crystal; symmetry; case; method; remark; result
Sc5Co4Pd; P4/mmm; (110) surface, 8.7 Å film; vdW-DF2; -; electronic DOS in a window of about ±0.2 eV centered on the Fermi energy 0.915 states/eV per atom
monoclinic rubidium iron oxide Rb3FeO3; C2/m; F substituting for O (5-fold site), on 1 of 12 sublattice sites; AM05; doubtful: it includes the strain energy of another functional's geometry; substitution energy E_sub -0.89 eV
(100) tetragonal magnesium zinc nitride Mg2ZnN2 surface; I4/mmm; 9.4 Å thick film; r²SCAN; -; "mean NN distance 1.913 Å; film thickness t from the outermost nuclear positions 8.195 Å; minimum distance between any two atoms 1.797 Å"
trigonal hafnium zirconium tantalum nitride HfZr2Ta3N6; P3m1; Ru substituting for Ta (site 1 of 3), on 1 of 12 sublattice sites; HISS; -; electronic DOS in a window of about ±0.4 eV centered on the Fermi energy 0.223 states/eV per atom
(100) tetragonal intermetallic Co2PtNi surface; I4/mmm; 5.4 Å thick film; r²SCAN; -; "mean NN distance 2.513 Å; film thickness t from the outermost nuclear positions 3.626 Å; minimum distance between any two atoms 2.494 Å"
orthorhombic strontium copper oxide Sr2Cu3O5; Cmmm; -; r²SCAN+D3(BJ); -; heat of formation -1.70 eV/atom
(110) tetragonal intermetallic BaSr2In3 surface; P4/mmm; 8.6 Å thick film; r²SCAN+SOC; -; electron work function 3.13 eV
In3Ga2AlN6; P2; neutral N vacancy (next to 2 Ga and 2 In), 24-atom cell, from the pure elements; PET-OMat-S+D3(BJ) (machine-learned potential); -; defect formation energy 1.88 eV
monoclinic titanium antimonide Ti11Sb5; C2; -; rev-vdW-DF2; -; electronic DOS in a window of about ±0.4 eV centered on the Fermi energy 1.083 states/eV per atom
FePSe; P21/c; -; r²SCAN; doubtful: the cells may differ in a second way, such as a distortion that only some of them made, so their differences needn't come from the stated change; computed ε(lowest unoccupied) − ε(highest occupied) 0.287 eV
tetragonal Si6C5Ge; P-4m2; neutral Li at an interstitial site, 48-atom host supercell, chemical potentials taken from the elemental phases; LDA; doubtful: it includes the strain energy of another functional's geometry; defect formation energy -0.07 eV
tetragonal Cu9SbAs2S12; I-42m; Ge substituting for As, on 1 of 4 sublattice sites; HSEsol; -; electronic DOS in a window of about ±0.4 eV centered on the Fermi energy 0.202 states/eV per atom
ZnMoN2; P63/mmc; (11-20) surface, 4.3 Å film; MACE-MPA-0 (machine-learned potential); -; surface formation energy 1.28 J/m^2
monoclinic intermetallic Fe2Co2Al7; C2/m; -; MVS; -; "electronic DOS in a window of about ±0.4 eV centered on the Fermi energy 0.423 states/eV per atom; electron spin polarization in an energy window around EF -44.82 %; maximum local spin moment 2.219 Bohr magnetons"
Al2S2Se; I41md; neutral S vacancy, 40-atom cell, from the pure elements; PET-MAD-S 1.6 (machine-learned potential); -; defect formation energy 3.94 eV
(001) tetragonal ordered Hf0.2Ti0.8C surface; I4/m; 8.7 Å thick film; r²SCAN; -; electronic DOS in a window of about ±0.2 eV centered on the Fermi energy 0.174 states/eV per atom